DFT results

- V<sub>2</sub>WTi<sub>2</sub> intermetallic (space group R-3m): SCAN density of states N(E) averaged over approximately E<sub>F</sub> ± 0.2 eV 1.377 states/eV per atom
- lanthanum palladium copper germanide La<sub>2</sub>PdCuGe<sub>2</sub> (space group P-6m2), pressurized to 1.5 GPa: HSE06 density of states N(E) averaged over approximately E<sub>F</sub> ± 0.2 eV 0.369 states/eV per atom
- Ti<sub>2</sub>Pt<sub>2</sub>NiCuAl<sub>2</sub> (space group P-4m2), uniaxially strained by -3% along [001], zero transverse strain: r2SCAN density of states N(E) averaged over approximately E<sub>F</sub> ± 0.2 eV 0.576 states/eV per atom, total energy per atom referenced to zero strain 8.482 meV/atom, tension-positive uniaxial stress -6.643 GPa
- ZrIn<sub>2</sub>Ga intermetallic (space group I4/mmm): r²SCAN-L density of states N(E) averaged over approximately E<sub>F</sub> ± 0.2 eV 0.302 states/eV per atom, average v<sub>F</sub> 7.297 10⁵ m/s